| Formula | Space group | System | Method | Computed smallest direct gap [eV] |
|---|---|---|---|---|
| Mg₂ZrO₄ | Pbam | - | M06 | 6.304 |
| AgIn₂AsS₂ | I-4m2 | at 2 GPa | GW (G₀W₀@HSE06) | 0.993 |